According to r2SCAN, MgHgSi2As4 in I-4 has a density of 5.09 g/cm³, an energy above competing phases of 17 meV/atom and a cohesive energy of 3.11 eV/atom. At the r2SCAN level, PdTeI in P42/mmc shows a density of 6.58 g/cm³, an energy above competing phases of -33 meV/atom, a cohesive energy of 2.90 eV/atom and a states at Fermi level of 0.28 per eV per atom. At the r2SCAN level, Ti2Be3Zn in P63/mmc shows a density of 4.35 g/cm³, an energy above competing phases of 11 meV/atom, a cohesive energy of 3.96 eV/atom and a states at Fermi level of 0.40 per eV per atom. According to r2SCAN, erbium pyrosilicate in C2/m, monoclinic has a density of 5.97 g/cm³ and an energy above competing phases of -24 meV/atom. As measured, it has a density of 5.81 g/cm³ (type C (monoclinic), powder, X-ray density). According to r2SCAN, BaSbF$_5$ in Pbcm, orthorhombic has a density of 4.79 g/cm³, an energy above competing phases of -64 meV/atom and a cohesive energy of 4.56 eV/atom. According to r2SCAN, cubic CaMn$_7$O$_{12}$ has a density of 5.14 g/cm³, an energy above competing phases of -8 meV/atom, a cohesive energy of 5.17 eV/atom and a states at Fermi level of 0.13 per eV per atom. According to rev-vdW-DF2, AlSe in R-3m has a density of 3.49 g/cm³ and an energy above competing phases of 6 meV/atom. At the r2SCAN+rVV10 level, CsGaP in C2/m, monoclinic shows a density of 3.66 g/cm³, an energy above competing phases of 128 meV/atom, a cohesive energy of 2.87 eV/atom and a states at Fermi level of 0.33 per eV per atom. At the r2SCAN level, ScInS$_3$ in I4$_1$md, tetragonal shows a density of 3.63 g/cm³, an energy above competing phases of 21 meV/atom and a cohesive energy of 4.52 eV/atom. At the r2SCAN level, Ti2Al3 in P4/m shows a density of 3.69 g/cm³, an energy above competing phases of 1 meV/atom, a cohesive energy of 4.49 eV/atom and a states at Fermi level of 0.59 per eV per atom. According to r2SCAN, SrZnSb$_2$ in Pnma, orthorhombic has a density of 5.84 g/cm³, an energy above competing phases of -6 meV/atom, a cohesive energy of 2.78 eV/atom and a states at Fermi level of 0.05 per eV per atom. At the r2SCAN level, LaAgF4 in P3 shows a density of 6.11 g/cm³ and a cohesive energy of 5.10 eV/atom.